DFT results

When the hexagonal Sr5Bi3 (10-12) surface (space group P63/mcm) is calculated with r2SCAN meta-GGA, the surface energy σ is 0.5 J/m2. We ran r2SCAN meta-GGA on the rhombohedral Zr3C (0001) surface (space group R-3m) and found that its surface energy σ is 1.7 J/m2. We ran r2SCAN meta-GGA on the cubic Ru2MoAl (2 2 1) surface (space group Fm-3m) and found that its surface energy σ is 2.4 J/m2. We ran r2SCAN+rVV10 on the (0 0 1) surface of tetragonal AgInTe2 (silver indium telluride) (space group P-4m2) and found that its surface energy σ is 0.3 J/m2. We ran r2SCAN+rVV10 on the cubic ThRu3C (1 1 0) surface (space group Pm-3m) and found that its surface energy σ is 2.6 J/m2. We ran r2SCAN meta-GGA on the (10-3) surface of Mg4ZnSe5 (space group P21) and found that its surface energy σ is 0.5 J/m2. When the orthorhombic Hf3B3C (0 1 0) surface (space group Cmcm) is calculated with r2SCAN meta-GGA, the surface energy σ is 2.3 J/m2. When the (100) surface of Zr2Ta3Si4 (space group P21/c) is calculated with r2SCAN meta-GGA, the surface energy σ is 2.0 J/m2. When the tetragonal Sc3Ge2 (1 0 0) surface (space group P4/mbm) is calculated with r2SCAN meta-GGA, the surface energy σ is 1.4 J/m2. We ran r2SCAN meta-GGA on the monoclinic Fe13Ge2 (1 1 1) surface (space group C2/m) and found that its surface energy σ is 2.3 J/m2. We ran r2SCAN meta-GGA on the L21 Ni2NbGa (3 1 1) surface (NM calculation) and found that its surface energy σ is 2.2 J/m2. When the monoclinic VSe2I2 (2 0 -1) surface (space group C2/m) is calculated with r2SCAN+rVV10 (remark: perhaps lowered by a distortion), the surface energy σ is 0.3 J/m2. When the monoclinic NbAl31Bi16Sb16 (1 1 -1) surface (space group C2) is calculated with r2SCAN+rVV10, the surface energy σ is 0.7 J/m2. We ran r2SCAN meta-GGA on the (110) surface of LiMgPdAl (space group F-43m) and found that its surface energy σ is 1.1 J/m2. When the tetragonal CdZnSn2As4 (1 0 1) surface (space group I-4) is calculated with r2SCAN+rVV10, the surface energy σ is 0.8 J/m2. When the cubic ordered Mg0.25Zn0.75Se (3 3 1) surface (space group P-43m) is calculated with r2SCAN+rVV10, the surface energy σ is 0.7 J/m2. We ran r2SCAN meta-GGA on the (111) surface of Fe10AlB3 (space group Fm-3m) and found that its surface energy σ is 2.4 J/m2. We ran r2SCAN meta-GGA on the tetragonal LaMgSi2 (1 1 2) surface (space group I41/amd) and found that its surface energy σ is 1.0 J/m2. We ran r2SCAN+rVV10 on the triclinic KAg2BiS3 (1 -1 0) surface (space group P-1) and found that its surface energy σ is 0.5 J/m2. When the tetragonal Rb2ZnGeTe4 (1 1 0) surface (space group I-42m) is calculated with r2SCAN meta-GGA, the surface energy σ is 0.2 J/m2. When the tetragonal ordered AlSb0.5As0.5 (1 0 0) surface (space group P-4m2) is calculated with r2SCAN+rVV10, the surface energy σ is 0.8 J/m2. We ran r2SCAN meta-GGA on the (110) surface of SrCdAl3 (space group I4mm) and found that its surface energy σ is 1.0 J/m2. When the cubic Zr3Cu2Zn (3 1 1) surface (space group Fd-3m) is calculated with r2SCAN meta-GGA, the surface energy σ is 1.8 J/m2. When the tetragonal SrLa2Se4 (3 2 1) surface (space group I-42d) is calculated with r2SCAN+rVV10, the surface energy σ is 0.8 J/m2.